First-principles data

r2SCAN predicts that monoclinic LaTiOsO6 (C2/m, no. 12) has a magnetization M of 0.00 μ_B/atom.
r2SCAN predicts that HfTaCo (Fmmm) has a magnetization M of 0.00 μ_B/atom.
PBE predicts that orthorhombic Rb2KNaO2 (Ibam, no. 72) has a magnetization M of 0.00 μ_B/atom.
PBE predicts that Fe7B3 (P63mc) has a magnetization M of 1.29 μ_B/atom.
r²SCAN+rVV10 gives 3R-LaCuO2 a magnetization M of 0.00 μ_B/atom.
r2SCAN gives cotunnite-type uranium dioxide a magnetization M of 0.67 μ_B/atom.
r²SCAN+U gives tetragonal MgFe3B8O16 (P-4, no. 81) a magnetization M of 0.14 μ_B/atom.
r2SCAN predicts that orthorhombic bismuth niobate (Cmc21, no. 36) has a magnetization M of 0.00 μ_B/atom.
PBE predicts that thortveitite-type indium germanate (C2/m, no. 12) has a magnetization M of 0.00 μ_B/atom.
r2SCAN gives monoclinic La(SeO4)Br (C2/m, no. 12) a magnetization M of 0.00 μ_B/atom.
HSE06+D3 predicts that monoclinic RuTcI4Cl2 (C2/m, no. 12) has a magnetization M of 0.00 μ_B/atom.
r²SCAN+U gives monoclinic SrFeScO4 (C2/m, no. 12) a magnetization M of 0.00 μ_B/atom.
r2SCAN predicts that hexagonal HfOsSi (P-62m, no. 189) has a magnetization M of 0.00 μ_B/atom.
LDA predicts that rhombohedral Na2DyScSe4 (R-3m, no. 166) (remark: 4f moments left out) has a magnetization M of 0.00 μ_B/atom.
r2SCAN predicts that pseudo-hollandite RbCr5Se8 has a magnetization M of 1.07 μ_B/atom.
r2SCAN gives monoclinic BeSi(PO4)2 (C2, no. 5) a magnetization M of 0.00 μ_B/atom.
r2SCAN predicts that orthorhombic HfNiIr2 (Cmcm, no. 63) has a magnetization M of 0.00 μ_B/atom.
r2SCAN gives cubic MnPt6Zn (Fm-3m, no. 225) a magnetization M of 0.00 μ_B/atom.
PBE predicts that orthorhombic TaMnP (Pnma, no. 62) has a magnetization M of 0.00 μ_B/atom.
r2SCAN predicts that hexagonal Ti5PtSb3 (P63/mcm, no. 193) has a magnetization M of 0.00 μ_B/atom.
HSE06 predicts that fergusonite YNbO4 (C2/c) has a magnetization M of 0.00 μ_B/atom.
r2SCAN predicts that orthorhombic Fe2IrTcO8 (Cmm2, no. 35) has a magnetization M of 0.00 μ_B/atom.
r2SCAN predicts that LiZr2Sb3 (P-4m2) has a magnetization M of 0.00 μ_B/atom.
r²SCAN+D4 predicts that triclinic C4H6S4 (P-1, no. 2) has a magnetization M of 0.00 μ_B/atom.